Sr3P2 [I-42d], at 600 K | r²SCAN+rVV10 | lattice thermal conductivity (κ_l) along [100]: 0.79 W/m-K | phonon thermal conductivity along b: 0.79 W/m-K | κ_lat (c axis): 0.86 W/m-K